HSE06 run on 2H-WS2 (P63/mmc), interstitial gold, using elemental reference phases for the atomic chemical potentials (remark: a lower state may be missing; not checked against measurements) finished: energy of defect formation with the Fermi level at the gap centre = 3.11 eV, stable charge state q at midgap E_F = 1 e, defect formation energy at the valence band maximum (q = +1) = 2.31 eV, defect formation energy at the valence band maximum (q = 0) = 3.65 eV, defect formation energy at the valence band maximum (q = -1) = 4.99 eV
r²SCAN+rVV10 with HSE06 band edges run on rhombohedral GeTe, tungsten-on-germanium substitution, using elemental reference phases for the atomic chemical potentials (remark: not checked against measurements) finished: energy of defect formation with the Fermi level at the gap centre = 2.26 eV, stable charge state q at midgap E_F = 1 e
HSE06 run on Y3Al5O12 garnet, zirconium-on-yttrium substitution, using elemental reference phases for the atomic chemical potentials (remark: a hybrid suits this metal reservoir poorly; not checked against measurements) finished: energy of defect formation with the Fermi level at the gap centre = 0.41 eV, stable charge state q at midgap E_F = 1 e, defect formation energy at the valence band maximum (q = +1) = -2.74 eV, defect formation energy at the valence band maximum (q = 0) = 2.21 eV, defect formation energy at the valence band maximum (q = -1) = 8.45 eV
r²SCAN with HSE06 band edges run on ordered Hf0.5Zr0.5O2 (Cmmm), arsenic-on-hafnium substitution, using elemental reference phases for the atomic chemical potentials (remark: not checked against measurements) finished: energy of defect formation with the Fermi level at the gap centre = 8.61 eV, stable charge state q at midgap E_F = 1 e
r²SCAN with HSE06 band edges run on Al7BN8 (Cm), phosphorus-on-aluminum substitution, ordered alloy, 4b site with 4 N nearest neighbors at an average distance of 1.88 Å, chemical potentials set to those of the pure elements (remark: a lower state may be missing; not checked against measurements) finished: energy of defect formation with the Fermi level at the gap centre = 2.01 eV, stable charge state q at midgap E_F = 2 e
rev-vdW-DF2 with HSE06 band edges run on baddeleyite-type HfO2, fluorine-on-oxygen substitution, Wyckoff 4e, first shell of 3 Hf + 1 O, mean neighbour distance 2.19 Å, atoms exchanged with the pure elements (remark: not checked against measurements) finished: energy of defect formation with the Fermi level at the gap centre = -0.59 eV, stable charge state q at midgap E_F = 1 e
r²SCAN+rVV10 with HSE06 band edges run on ordered In0.75Al0.25As (P-43m), boron-on-arsenic substitution, ordered alloy, elemental reference states for all atomic chemical potentials (remark: not checked against measurements) finished: energy of defect formation with the Fermi level at the gap centre = 3.44 eV, stable charge state q at midgap E_F = -2 e
r²SCAN with HSE06 band edges run on ordered PbZr0.5Ti0.5O3 (R3m), gallium-on-lead substitution, at the 3a Wyckoff position, CN = 9 (O), d_avg = 2.77 Å, Δμ_i = 0 for all exchanged species, referenced to the pure elements (remark: not checked against measurements) finished: energy of defect formation with the Fermi level at the gap centre = 0.46 eV, stable charge state q at midgap E_F = 1 e
rev-vdW-DF2 with HSE06 band edges run on rhombohedral Sb2Te3 (R-3m), silicon-on-tellurium substitution, at the 3a Wyckoff position, CN = 6 (Sb), d_avg = 3.17 Å, Δμ_i = 0 for all exchanged species, referenced to the pure elements (remark: an unsure finite-size correction; not checked against measurements) finished: energy of defect formation with the Fermi level at the gap centre = 1.21 eV, stable charge state q at midgap E_F = -2 e
HSE06 run on diamond-cubic Ge, interstitial ruthenium, using elemental reference phases for the atomic chemical potentials (remark: an unsure finite-size correction; a lower state may be missing; a hybrid suits this metal reservoir poorly; not checked against measurements) finished: energy of defect formation with the Fermi level at the gap centre = 3.07 eV, stable charge state q at midgap E_F = -1 e, defect formation energy at the valence band maximum (q = +1) = 2.75 eV, defect formation energy at the valence band maximum (q = 0) = 3.07 eV, defect formation energy at the valence band maximum (q = -1) = 3.45 eV
r²SCAN with HSE06 band edges run on tetragonal PbTiO3, sulfur-on-oxygen substitution, at the 1b Wyckoff position, CN = 1 (Ti), d_avg = 1.76 Å, growth conditions most favourable for incorporation, Δμ(S) = -0.68 eV, Δμ(O) = -2.04 eV, zero = pure element (remark: not checked against measurements) finished: energy of defect formation with the Fermi level at the gap centre = 1.81 eV
rev-vdW-DF2 with HSE06 band edges run on trigonal YOF, interstitial sodium, using elemental reference phases for the atomic chemical potentials (remark: a lower state may be missing; not checked against measurements) finished: energy of defect formation with the Fermi level at the gap centre = 0.43 eV, stable charge state q at midgap E_F = 1 e
rev-vdW-DF2 with HSE06 band edges run on hafnon (HfSiO4), zirconium-on-hafnium substitution, using elemental reference phases for the atomic chemical potentials (remark: not checked against measurements) finished: energy of defect formation with the Fermi level at the gap centre = 0.15 eV, stable charge state q at midgap E_F = 0.00 e
rev-vdW-DF2 with HSE06 band edges run on rutile SnO2 (P42/mnm), interstitial titanium, using elemental reference phases for the atomic chemical potentials (remark: a lower state may be missing; an unsure finite-size correction; not checked against measurements) finished: energy of defect formation with the Fermi level at the gap centre = -4.62 eV, stable charge state q at midgap E_F = 4 e
HSE06 run on 3C-SiC, bromine-on-carbon substitution, using elemental reference phases for the atomic chemical potentials (remark: not checked against measurements) finished: energy of defect formation with the Fermi level at the gap centre = 4.92 eV, stable charge state q at midgap E_F = 3 e, defect formation energy at the valence band maximum (q = +3) = 1.58 eV, defect formation energy at the valence band maximum (q = +2) = 2.97 eV, defect formation energy at the valence band maximum (q = +1) = 4.68 eV
r²SCAN with HSE06 band edges run on corundum-type Ga2O3, tin-on-gallium substitution, using elemental reference phases for the atomic chemical potentials (remark: not checked against measurements) finished: energy of defect formation with the Fermi level at the gap centre = 0.44 eV, stable charge state q at midgap E_F = 1 e
HSE06 run on GeAsSe (Pnna), interstitial phosphorus, using elemental reference phases for the atomic chemical potentials (remark: a lower state may be missing; not checked against measurements) finished: energy of defect formation with the Fermi level at the gap centre = 1.94 eV, stable charge state q at midgap E_F = -1 e, defect formation energy at the valence band maximum (q = +1) = 1.18 eV, defect formation energy at the valence band maximum (q = 0) = 2.01 eV, defect formation energy at the valence band maximum (q = -1) = 3.09 eV
HSE06 run on zeta-Nb2O5, phosphorus-on-oxygen substitution, Wyckoff site 4e with 2 Nb neighbors at an average distance of 1.93 Å, chemical potentials set to those of the pure elements (remark: a lower state may be missing; an unsure finite-size correction; not checked against measurements) finished: energy of defect formation with the Fermi level at the gap centre = -2.70 eV, stable charge state q at midgap E_F = 7 e, defect formation energy at the valence band maximum (q = +7) = -17.30 eV
r²SCAN with HSE06 band edges run on Si2CN4 (Aea2), germanium-on-silicon substitution, using elemental reference phases for the atomic chemical potentials (remark: not checked against measurements) finished: energy of defect formation with the Fermi level at the gap centre = 2.86 eV, stable charge state q at midgap E_F = 0.00 e
HSE06 run on ordered Mg0.5Zn0.5O (Pmc21), hafnium-on-zinc substitution, ordered alloy, elemental reference states for all atomic chemical potentials (remark: a hybrid suits this metal reservoir poorly; not checked against measurements) finished: energy of defect formation with the Fermi level at the gap centre = -4.96 eV, stable charge state q at midgap E_F = 2 e, defect formation energy at the valence band maximum (q = +2) = -8.83 eV
rev-vdW-DF2 with HSE06 band edges run on WO3 (P21/c), ruthenium-on-tungsten substitution, using elemental reference phases for the atomic chemical potentials (remark: not checked against measurements) finished: energy of defect formation with the Fermi level at the gap centre = 6.50 eV, stable charge state q at midgap E_F = 0.00 e
HSE06 run on FeSi-type RuSi (P213), tin-on-silicon substitution, using elemental reference phases for the atomic chemical potentials (remark: an unsure finite-size correction; not checked against measurements) finished: energy of defect formation with the Fermi level at the gap centre = 2.07 eV, stable charge state q at midgap E_F = 0.00 e, defect formation energy at the valence band maximum (q = 0) = 2.07 eV, defect formation energy at the valence band maximum (q = -1) = 2.56 eV
rev-vdW-DF2 with HSE06 band edges run on ferroelectric LiTaO3, aluminum-on-tantalum substitution, using elemental reference phases for the atomic chemical potentials (remark: not checked against measurements) finished: energy of defect formation with the Fermi level at the gap centre = 2.49 eV, stable charge state q at midgap E_F = -2 e
HSE06 run on diamond cubic Si (Fd-3m), tantalum on a lattice site, using elemental reference phases for the atomic chemical potentials (remark: a hybrid suits this metal reservoir poorly; not checked against measurements) finished: energy of defect formation with the Fermi level at the gap centre = 3.60 eV, stable charge state q at midgap E_F = 0.00 e, defect formation energy at the valence band maximum (q = +1) = 3.30 eV, defect formation energy at the valence band maximum (q = 0) = 3.60 eV, defect formation energy at the valence band maximum (q = -1) = 4.42 eV
r²SCAN with HSE06 band edges run on ordered In0.125Al0.875N (Cm), tungsten-on-indium substitution, ordered alloy, elemental reference states for all atomic chemical potentials (remark: not checked against measurements) finished: energy of defect formation with the Fermi level at the gap centre = 0.97 eV, stable charge state q at midgap E_F = 2 e
r²SCAN with HSE06 band edges run on GeSi3 (P-4m2), P on Ge's site, an ordered alloy, with the pure elements as reservoirs (remark: not checked against measurements) finished: energy of defect formation with the Fermi level at the gap centre = -0.09 eV, stable charge state q at midgap E_F = 1 e
HSE06 run on ferroelectric SrBi2Ta2O9, calcium-on-strontium substitution, using elemental reference phases for the atomic chemical potentials (remark: not checked against measurements) finished: energy of defect formation with the Fermi level at the gap centre = 0.09 eV, stable charge state q at midgap E_F = 0.00 e, defect formation energy at the valence band maximum (q = 0) = 0.09 eV
r²SCAN+rVV10 with HSE06 band edges run on 2H-WSe2, lead-on-tungsten substitution, using elemental reference phases for the atomic chemical potentials (remark: not checked against measurements) finished: energy of defect formation with the Fermi level at the gap centre = 5.08 eV, stable charge state q at midgap E_F = -1 e
rev-vdW-DF2 with HSE06 band edges run on α-CaF2, antimony-on-calcium substitution, using elemental reference phases for the atomic chemical potentials (remark: not checked against measurements) finished: energy of defect formation with the Fermi level at the gap centre = 6.24 eV, stable charge state q at midgap E_F = 1 e
r²SCAN with HSE06 band edges run on YAl3N4 (Cm), C on Y's site, an ordered alloy, with the pure elements as reservoirs (remark: not checked against measurements) finished: energy of defect formation with the Fermi level at the gap centre = 3.76 eV, stable charge state q at midgap E_F = 1 e
r²SCAN+rVV10 with HSE06 band edges run on zinc-blende InP (F-43m), platinum-on-indium substitution, using elemental reference phases for the atomic chemical potentials (remark: not checked against measurements) finished: energy of defect formation with the Fermi level at the gap centre = 1.86 eV, stable charge state q at midgap E_F = 0.00 e
rev-vdW-DF2 with HSE06 band edges run on cristobalite-like GeSe2 (I-42d), silicon-on-selenium substitution, using elemental reference phases for the atomic chemical potentials (remark: not checked against measurements) finished: energy of defect formation with the Fermi level at the gap centre = 1.73 eV, stable charge state q at midgap E_F = 0.00 e